First-principles data

rhombohedral BaOsF₆ (R3̄m, #166), point defect Pb_Ba, 1 in 4 / r2SCAN / calculated widest gap near the Fermi level 1.822 eV / calculated gap between filled and empty levels 0.592 eV
Ba6IrPt2 (R-3), Co substituting for Ir, 1 in 4 / SevenNet-0 (machine-learned potential) / substitution energy 1.53 eV